Computed values

Bis(ethylcyclopentadienyl)ruthenium adsorbed on a full inhibitor layer of butanethiol (bound by BuSH + OH* → C4H9S* + H2O; 5.2 per nm²) on non-crystalline InGaZnO4 with 6.9 surface OH groups per square nanometer (1.16 nm² surface unit cell) was studied in r2SCAN+rVV10 (remark: not checked against measurements; one patch of a glass that a learned potential made; the slab has a lower form), where its adsorption energy of the intact molecule, negative when bound equals -0.70 eV.